Calculated properties

PBEsol predicts that RuGe (C2/m) has a minimum first-shell coordination distance d_min of Ru of 2.470 Å and a distance from Ru to its farthest first-shell neighbor of 3.022 Å. r2SCAN gives WMoRuCo5 (C2) a minimum first-shell coordination distance d_min of Ru of 2.490 Å and a distance from Ru to its farthest first-shell neighbor of 2.651 Å. r2SCAN predicts that monoclinic CrRu₂ (C2/m) has a minimum first-shell coordination distance d_min of Ru of 2.547 Å and a distance from Ru to its farthest first-shell neighbor of 2.718 Å. PBEsol predicts that RuFeP2 (P21/m) has a minimum first-shell coordination distance d_min of Ru of 2.348 Å and a distance from Ru to its farthest first-shell neighbor of 2.467 Å.